First-principles data

Sr₂Zn₃O₅ (space group Immm, orthorhombic), neutral O vacancy (VO) (site 2 of 3), supercell of 50 atoms by HSEsol -> computed widest gap near the Fermi level 1.047 eV, computed gap between filled and empty levels 1.047 eV
PbSnSe₂, neutral Pb-on-Sn antisite (PbSn) in a sheet, supercell of 36 atoms by DFT-HSE06 -> computed widest gap near the Fermi level 1.252 eV, computed gap between filled and empty levels 1.252 eV
Li₂TeCl₆ (space group P-31m, trigonal), neutral Cl vacancy (VCl), supercell of 27 atoms by HSE06+D3(BJ) (remark: doubtful) -> computed widest gap near the Fermi level 1.627 eV
Ag₂TeI₆, Sb atom occupying a Te lattice site (SbTe) in a sheet, on 1 of 4 sublattice sites by DFT-HSE06 -> computed widest gap near the Fermi level 2.157 eV, computed gap between filled and empty levels 0.000 eV
potassium magnesium trichloride (space group P4/mbm, tetragonal), Se atom occupying a Cl lattice site (SeCl) (4-fold site), on 1 of 24 sublattice sites by DFT-HSE06 -> computed widest gap near the Fermi level 2.815 eV, computed gap between filled and empty levels 1.718 eV, net spin moment of the cell 1 μB, largest spin moment on one atom 0.628 μB
AgAuGa₂Se₄ (space group I-4, tetragonal), Cd atom occupying a Ga lattice site (CdGa) (site 1 of 2), on 1 of 10 sublattice sites by DFT-HSE06 -> computed widest gap near the Fermi level 0.711 eV, computed gap between filled and empty levels 0.000 eV
Ca₃ZnO₄ (space group Pmn2₁, orthorhombic) by AM05 -> computed widest gap near the Fermi level 2.563 eV, computed gap between filled and empty levels 2.563 eV
Pb5SnSSe5 (space group P1), Sb substituting for Pb (site 4 of 5), 1 in 15 by DFT-r2SCAN -> computed widest gap near the Fermi level 0.459 eV, computed gap between filled and empty levels 0.000 eV
magnesia (space group Ibam, orthorhombic), neutral H in an interstitial position (Hᵢ), supercell of 48 atoms by DFT-HSE06 -> computed widest gap near the Fermi level 4.149 eV, computed gap between filled and empty levels 0.000 eV; vs observed: undoped MgO (rock-salt, Fm-3m): band gap = 7.8 eV (approximate)
AlB2P2As (space group Cmc21), neutral P vacancy (next to 2 B), 72-atom cell by DFT-HSE06 -> computed widest gap near the Fermi level 0.657 eV, computed gap between filled and empty levels 0.657 eV, net spin moment of the cell 1 μB, largest spin moment on one atom 0.310 μB
CaBiO₂I (space group I4mm, tetragonal), Y atom occupying a Ca lattice site (YCa), on 1 of 5 sublattice sites by DFT-HSE06 -> computed widest gap near the Fermi level 2.689 eV, computed gap between filled and empty levels 0.000 eV
MoIn2SbO8 (space group Cmmm) by B3PW91 (remark: not the ground state) -> computed widest gap near the Fermi level 2.271 eV, computed gap between filled and empty levels 2.271 eV, largest spin moment on one atom 0.872 μB